First-principles data

## Ni2CeLaO6 in No. 155
MS0 results
volume: 11.1 Å³ per atom

## fcc Ir in No. 225, -0.8% biaxial strain in the (111) plane
GFN1-xTB (tight binding) results
energy relative to the unstrained cell: 2.010 meV/atom
mean in-plane stress, positive in tension: -3.044 GPa

## Cd4SSeTe2 in No. 160
PET-OMat-S (machine-learned potential) results
volume: 32.0 Å³ per atom

## Be5HgCdS7 in No. 160
HSEsol results
calculated band gap: 2.19 eV

## B3PAsSb in No. 156, at 2 GPa
N12 results
remark: without LO-TO splitting
highest zone-center phonon frequency: 788 cm⁻¹

## ZnV2N in No. 194
WC results
remark: doubtful: it includes the strain energy of another functional's geometry
formation energy: -0.88 eV per atom

## Ga2S5 in No. 87
DFT-PBEsol results
volume: 20.3 Å³ per atom

## ordered Si0.5Ge0.5 in No. 164, +1.5% biaxial strain in the (0001) plane, other dimensions held
WC results
energy relative to the unstrained cell: 5.870 meV/atom
mean in-plane stress, positive in tension: 2.894 GPa

## B3AlAsSb3 in No. 156
PET-OMAD-S (machine-learned potential) results
formation energy: 0.34 eV per atom

## K2HSCl in No. 11
DFT (r2SCAN) results
formation energy: -1.44 eV per atom

## MgPb3Se2Te2 in No. 160, +2% biaxial strain in the (10-10) plane
DFT (r2SCAN) results
volume: 30.6 Å³ per atom

## Ca3PBr3 in No. 221, on the lattice of Ca3AsBr3
DD-r2SCANH results
calculated smallest direct gap: 3.250 eV

## AgRu2Mg3 in No. 123
SevenNet-l3i5 (machine-learned potential) results
lowest optical phonon at the zone centre (negative if imaginary): 73.00 cm⁻¹

## Al4RhSrSi2 in No. 123
DFT (r2SCAN) results
bulk modulus: 96 GPa

## Ga2Al2TeSe5 in P1
DFT-PBEsol results
bulk modulus: 29 GPa

## CaPb3 in Pm-3m
hybrid DFT (HSE06) results
calculated band gap: 0.00 eV
experimental value: band gap 0 eV (L1_2, a metal, no gap)

## beta-Sn, -3.6% uniaxial strain along [100]
TM results
calculated band gap: 0.00 eV
experimental value: unstrained Sn (I41/amd): band gap 0 eV (a metal, no gap)

## MgAs2O6 in No. 162
DFT (LDA) results
mean electron effective mass: 0.38 electron masses

## BaSrMgP2 in Cm
DFT-PBEsol results
hole mass (harmonic mean over directions): 0.504 m_e
shear modulus (Hill average): 26.59 GPa
Young's modulus (Hill average): 66.37 GPa
highest zone-centre vibration of the computed cell: 313.7 cm⁻¹
energy of mixing from Ba2MgP2 and Sr2MgP2 in the Cmc21 structure: 8.546 meV/atom
Poisson's ratio (Hill average): 0.248

## AuSc5S8 in No. 216
DFT (r2SCAN) results
remark: without LO-TO splitting
highest zone-center phonon frequency: 381 cm⁻¹

## In3NAsSb in P3m1, -0.5% uniaxial strain along [1-100]
HSE12 results
calculated band gap: 0.00 eV

## Ru2Ti in No. 227
DFT-PBEsol results
bulk modulus: 248 GPa

## Ta2Ba2O7 in No. 74
r2SCAN+D3(BJ) results
volume: 14.7 Å³ per atom

## CdCa3O4 in No. 47
WC results
remark: doubtful
hole mass (harmonic mean over directions): 1.036 m_e

## Ir2YB2 in No. 70
DFT (r2SCAN) results
formation energy: -0.85 eV per atom

## Al3GaPSb3 in No. 6
mBJ results
remark: doubtful
mean electron effective mass: 0.24 electron masses

## Ti3RePt2 in P4/mmm
DFT (LDA) results
density of states within about 0.2 eV of the Fermi level: 0.955 states/eV per atom

## NiCoLa2O6 in No. 148, +2.4% shear strain between [11-20] and [1-100]
hybrid DFT (HSE06) results
calculated band gap: 1.09 eV

## La2B3C in No. 44
DFT-PBEsol results
remark: without LO-TO splitting
highest zone-center phonon frequency: 742 cm⁻¹

## W2TaTi2N5 in No. 156
DFT-PBEsol results
resistivity at 300 K: 50.4 μΩ cm

## AgLaOSe in No. 129
hybrid DFT (HSE06) results
bulk modulus: 71 GPa

## Mo2HfN2 in No. 71
HISS+SOC results
calculated band gap: 0.00 eV